diamond cubic elemental silicon (#227), interstitial iron atom, charge +1, spin 3/2, about C3v symmetry, nucleus: Si with 4 Si at 2.35 to 2.42 Å and 1 Fe at 2.43 Å, 2.43 Å from the atom with the most spin, mean of 3 alike by PBEsol on HSE06 geometries (remark: the isotropic part lacks core polarization) → isotropic ²⁹Si hyperfine coupling a 1.96 MHz, axial ²⁹Si hyperfine coupling b (A∥ = a + 2b) 1.71 MHz